Calculated properties

compound	space group	case	functional	result
Cd3O2S(010) surface	Cc	17.0-Å-thick slab	HSEsol	calculated VBM–CBM gap 1.40 eV
MgPtPd4	Cmmm	(100) surface, 3.9 Å film	r2SCAN	electronic density of states near the Fermi level (within about 0.2 eV) 1.157 states/eV per atom